Q: What does optB88-vdW//r²SCAN+rVV10 give for (cyclopentadienyl)tris(dimethylamido)hafnium adsorbed on a full inhibitor layer of butyltrihydroxysilane (bound by Si(nBu)(OH)3 → SiC4H11O3* + ½ H2; 5.1 per nm²), less one molecule per cell, on clean ruthenium (0001) surface (1.57 nm² supercell) (remark: not checked against measurements; the reference layer relaxed to a lower form)?
A: The E_ads of the molecule (negative = bound) is -0.95 eV.

Task: estimate the r²SCAN+rVV10 result for MoF6 adsorbed on a full inhibitor layer of butanethiol (bound by BuSH → C4H9S* + ½ H2; 6.1 per nm²) on clean tungsten (110) surface (1.48 nm² supercell) (remark: the adsorbed precursor is ionized, so this holds only at about one per cell).
Answer: nearest-neighbour distance from the molecule's F to inhibitor H 2.35 Å, height of the precursor's Mo relative to the undisturbed layer's topmost non-H atom 2.2 Å and net Bader charge on the adsorbed molecule -0.78 e

Task: estimate the transition-state theory on r²SCAN+rVV10 result for the reaction O-H* + HfCl4 → O-HfCl3* + HCl at a full inhibitor layer of 1,2,4-triazole (bound by triazole + OH* → C2H2N3* + H2O; 4.2 per nm²) on amorphous HfO2 with 6.7 OH per nm² (1.19 nm² cell, gas at 10 Pa) (remark: not checked against measurements; from a constrained structure, not a true saddle; one patch of a glass that a learned potential made; with estimated vibrations).
Answer: log10 of net reaction events per site per second at 150 °C, disregarding competing reactions -19.5, log10 of net reaction events per site per second at 250 °C, disregarding competing reactions -14.1 and log10 of net reaction events per site per second at 350 °C, disregarding competing reactions -12.0

Q: What does transition-state theory on optB88-vdW//r²SCAN+rVV10 give for bis(ethylcyclopentadienyl)ruthenium adsorbed on a full inhibitor layer of (dimethylamino)dimethyl(octyl)silane (bound by SiMe2(nOct)(NMe2) → SiC12H28N* + ½ H2; 1.1 per nm²), less one molecule per cell, on clean (100) surface of TiN (lateral cell area 1.78 nm², under 10 Pa of gas) (remark: not checked against measurements; its electronic state is in doubt; with estimated vibrations)?
A: The log10(θ) at adsorption-desorption equilibrium for the intact molecule, 250 °C, reactions ignored is -1.6.

Task: estimate the HSE06-D3(BJ)//r²SCAN+rVV10 result for the reaction Ru(tmm)(CO)3 → Ru(tmm)(CO)2* + CO (Ru(tmm)(CO)3 = tricarbonyl(trimethylenemethane)ruthenium) on α-cristobalite SiO2(101) with 4.9 Q³ silanols per nm² (1.63 nm² supercell) (remark: r2SCAN+rVV10 missed its lab check on barriers; a lower path may exist).
Answer: activation barrier from the adsorbed state 1.74 eV and transition-state level, with the zero of energy at the separated reactants 1.08 eV

Q: What does transition-state theory on r²SCAN+rVV10 give for the reaction MoCl5 → MoCl4* + Cl* at a full inhibitor layer of butanethiol (bound by BuSH → C4H9S* + ½ H2; 5.0 per nm²), less one molecule per cell, on Mo(110), with half a layer of O in threefold hollows (2×1) (1.82 nm² cell, gas at 10 Pa) (remark: not checked against measurements; a product has no bond to the surface, and might desorb; an unconfirmed saddle; each molecule is taken to wait as the bound ion; the reference layer relaxed to a lower form; with estimated vibrations)?
A: The log10 of the reverse rate constant in s⁻¹ at 400 °C is 11.1.

Q: What does r²SCAN+rVV10 give for the reaction [C3H3N2]* + Ru(tmm)(CO)3 → [C3H3N2]Ru(tmm)(CO)2* + CO (Ru(tmm)(CO)3 = tricarbonyl(trimethylenemethane)ruthenium) at a full inhibitor layer of imidazole (bound by imidazole → C3H3N2* + ½ H2; 6.1 per nm²), less one molecule per cell, on clean copper (111) surface (1.48 nm² supercell) (remark: not checked against measurements; a higher saddle may lie on the way; a spectator ligand has slipped on or left its metal; an unconfirmed saddle)?
A: The transition-state level, with the zero of energy at the separated reactants is 1.80 eV and the activation barrier from the adsorbed state is 2.40 eV.

Task: estimate the r²SCAN+rVV10 result for the reaction Si-H* + Ru(EtCp)2 → Si-Ru(EtCp)* + EtCpH (Ru(EtCp)2 = bis(ethylcyclopentadienyl)ruthenium) at a full inhibitor layer of butanethiol (bound by BuSH + NH2* → C4H9S* + NH3; 3.4 per nm²), less one molecule per cell, on Si(100)-(2×1), with one NH2 and one H on each dimer, and every NH2 on the same side of the row (1.18 nm² cell) (remark: not checked against measurements; a spectator ligand has slipped on or left its metal; an unconfirmed saddle).
Answer: transition-state level, with the zero of energy at the separated reactants 1.29 eV